{"compound": "Ru(dmbd)(CO) adsorbed on Ru(10-15)", "system": "dmbd: 2,3-dimethylbutadiene", "method": "r²SCAN+rVV10//rev-vdW-DF2", "remark": "the same calculation in rev-vdW-DF2 missed its lab check", "formation energy (against Ru(s), CH4(g), H2O(g) and H2(g)) [eV]": 4.34}
{"compound": "Rh", "space_group": "#225", "system": "V_Rh", "method": "RPBE", "remark": "the same calculation in r2SCAN missed its lab check on diffusion in compounds, but not in pure metals", "formation energy [eV]": 1.68}
{"compound": "an interstitial N2 molecule in amorphous InGaZnO4", "system": "at a site beside a void where it rests at charge 0 as an N2 molecule, with N bonded to In at 2.54 Å, and N bonded to no metal, Fermi level at the conduction band minimum, against N2 gas", "method": "HSE06 (relaxed in HSE06)", "remark": "a learned potential made the glass; not checked against measurements; without dispersion; one site in one model", "formation energy (charge 0) [eV]": 1.60}
{"compound": "Mo((CH3)3CN)2(CH3NCH2)(N(CH3)2) adsorbed on Mo(110) precovered with 14.3 Si per nm²", "system": "lateral cell area: 1.75 nm²", "method": "optB88-vdW//rev-vdW-DF2", "remark": "the same calculation in rev-vdW-DF2 missed its lab check on clean surfaces; the surface itself rearranges; an adsorbed state may be short-lived", "formation energy (against Mo(s), CH4(g), NH3(g) and H2(g)) [eV]": 8.00, "change in adsorption energy from the clean surface (positive if weaker) [eV]": 2.75}